Simulation summary

reaction NiO(dmap)* → NiO* + dmap* on Ni(111), dmap: 1-dimethylamino-2-propoxide by harmonic transition-state theory on RPBE//rev-vdW-DF2 (remark: the saddle has no imaginary mode on a rigid slab; DFT didn't follow the whole path) -> decadic logarithm of the forward rate coefficient in s⁻¹ at 200 °C -3.6, decadic logarithm of the forward rate coefficient in s⁻¹ at 300 °C -0.8, decadic logarithm of the forward rate coefficient in s⁻¹ at 400 °C 1.2, log₁₀(k_−1/s⁻¹), reverse step, per site with θ = 1 for each reacting adsorbate, T = 300 °C 8.3
Al(CH3)Br(a) → Al(CH3)(a) + Br(a) on the W(110) facet by harmonic transition-state theory on rev-vdW-DF2 (remark: this method missed its lab check on barriers; a bond is so stretched that an adsorbate may be little more than its pieces) -> decadic logarithm of the forward rate coefficient in s⁻¹ at 200 °C 12.3, decadic logarithm of the forward rate coefficient in s⁻¹ at 300 °C 12.4, decadic logarithm of the forward rate coefficient in s⁻¹ at 400 °C 12.4